Calculated properties

formula & case & method & remark & initial-state energy relative to an isolated neutral dangling bond, gas-phase H$_{2}$ and a hole at the valence-band maximum of GaN [eV] \\
\hline
Ga3≡N• dangling bond near the SiO$_{2}$/polar GaN interfaces & 0.8 Å into the GaN from interface 2, the N face, (000-1), of GaN against SiO2, total charge +1, reaction: N-H + H on an anion → bare N + H2 & DFT (r2SCAN) & one path at one site in one model; not checked against measurements & -4.42 \\
an N dangling bond (backed by three Ga) near the interface of Al2SiO5 on GaN(0001) & 1.1 Å into the GaN from interface 2, the N face, (000-1), of GaN against Al2SiO5, total charge +1, reaction: among the atoms of N-H + H on an anion, a step that breaks N-H, Al-O, O-H, O-Al, Al-O and Al-O and forms N-H, Al-O, O-Al, Al-O, O-Al and O-H & HISS & one path at one site in one model; an end point may not be fully relaxed; the path dips below its start; not checked against measurements & -3.84 \\